{"compound": "ordered FeS0.5Te0.5", "system": "isolated sheet, uniaxially strained in-plane by +4.8%, normal to a shortest lattice vector", "method": "MS2", "remark": "doubtful", "vacuum work function [eV]": 4.45}
{"compound": "cobalt(II) sulfide", "space_group": "P4/nmm", "method": "r2SCAN+rVV10", "net magnetic moment μ [Bohr magnetons per atom]": 0.25}